## Hf3SeS4Te in P1, no. 1
PET-OMat-S+D3(BJ) (machine-learned potential) results
B0: 33 GPa